First-principles data

At the PET-MAD (a learned potential) level, Mo Σ3(110) twist GB with C_i (site 1) + C_i (site 2) shows a segregation energy per defect of -1.18 eV, a grain boundary formation energy of -1.14 J/m2 and an excess volume V_ex of 0.427 angstrom. According to the mean of r2SCAN and BEEF-vdW, oxygen on Al_ML/Ir/Rh(111) has an oxygen adsorption energy (θ = 1/4 ML) of -4.86 eV, a differential O adsorption energy from 1/4 to 1/2 ML of -4.75 eV, an E_ads(O) from 1/2 to 1 ML of -4.89 eV, a change in work function at a coverage of 1/4 monolayer of 0.27 eV, an out-of-plane O vibration frequency at 1/4 monolayer of 483 cm^-1 and an energy change on swapping the surface and subsurface layers under oxygen of 1.3 eV atom⁻¹. At the PET-MAD (a learned potential) level, oxygen adsorbed on a single atomic layer of platinum over iridium on gold (111) subjected to -4.8% strain shows an oxygen adsorption energy (θ = 1/4 ML) of -2.27 eV, a differential O adsorption energy from 1/4 to 1/2 ML of -1.66 eV, an E_ads(O) from 1/2 to 1 ML of -0.642 eV and an out-of-plane O vibration frequency at 1/4 monolayer of 471 cm^-1. At the HSE06 (VASP, on a learned potential's structure) level, P hopping along Si⁰-Si³⁺-CH2(for O) at a Si(110)/SiO2 interface, model A (entry 19: Si-Si 2.37 Å, Si-O-Si 139°) at +4.4% strain shows a reaction energy of the hop of 1.22 eV and a migration energy of 2.14 eV.